Within HSE06+BSE, LuSbO4 (I41/amd) (on the lattice of LuVO4) is found to have an index of refraction n at a wavelength of 589 nm accounting for electron-hole attraction of 1.997. Within HSE06+BSE, ordered Ga0.5Sc0.5N (P-3m1, #164) is found to have an index of refraction n at a wavelength of 589 nm accounting for electron-hole attraction of 2.703. TeO3 (R-3c) (-0.8% uniaxial strain along [0001]) was studied in HSE06+BSE, where its index of refraction n at a wavelength of 589 nm accounting for electron-hole attraction equals 2.196. In experiments on unstrained AlN (P63mc), the refractive index is 2.2. B1 AlN (+1.5% strain along [001], no Poisson relaxation) was studied in HSE06+BSE, where its index of refraction n at a wavelength of 589 nm accounting for electron-hole attraction equals 2.379. Within HSE06+BSE, Mg2In3GaO8 (R-3m, #166) is found to have an index of refraction n at a wavelength of 589 nm accounting for electron-hole attraction of 2.002. BiPO4 (I41/a, #88) was studied in HSE06+BSE, where its index of refraction n at a wavelength of 589 nm accounting for electron-hole attraction equals 2.199. As measured, unstrained Al2SiO5 (kyanite, P-1) has a refractive index of 1.72 (at 589 nm, mineral). kyanite (Al2SiO5) ((100) in-plane biaxial strain of -2.4%) was studied in HSE06+BSE, where its index of refraction n at a wavelength of 589 nm accounting for electron-hole attraction equals 1.748. Pb2ScBiO6 (Fm-3m, #225) was studied in HSE06+BSE, where its index of refraction n at a wavelength of 589 nm accounting for electron-hole attraction equals 2.600.